crystal & symmetry & case & method & remark & result \\
\hline
MnCoPt$_3$Ni$_3$ & P$\bar{4}$m2, #115 & - & DFT-PBEsol & - & density of states within about 0.2 eV of the Fermi level 1.320 states/eV per atom; spin polarisation near the Fermi level -48.40 %; largest spin moment on one atom 3.060 μB \\
Sn$_2$Si$_3$GeP$_8$ & Pm, #6 & - & PET-MAD-S 1.6 (machine-learned potential) & - & volume 22.7 Å³/atom \\
HgMg$_3$S$_2$Se$_2$ & P3m1, #156 & (11$\bar{2}$0) in-plane biaxial strain of -1% & DFT (r2SCAN) & - & energy relative to the unstrained cell 1.253 meV/atom; mean in-plane stress, positive in tension -0.763 GPa \\
MgSnO$_2$ & P4mm, #99 & constrained to the CdSnO$_2$ lattice & rev-vdW-DF2 & - & theoretical smallest direct gap 1.898 eV \\
LiYAgP$_2$ & Pmmm, #47 & - & optB88-vdW & - & density of states within about 0.2 eV of the Fermi level 0.378 states/eV per atom \\
ZnCd$_3$S$_3$Se & P1, #1 & P1 ordering, 46% unlike pairs & DFT-PBEsol & - & energy of formation -0.63 eV/atom \\
TiW$_2$NbSi$_4$ & Pmm2, #25 & [100] axis strained uniaxially by +0.8% & DFT-PBE & - & longest distance from Si to its first shell of neighbours 3.046 Å; mean transverse strain -0.244 % \\
platinum diselenide & - & free-standing 2D crystal, uniaxial ΔL/L$_0$ = -0.5% along the in-plane direction orthogonal to a shortest lattice vector & LAK & doubtful & mean electron mass 0.32 m_e \\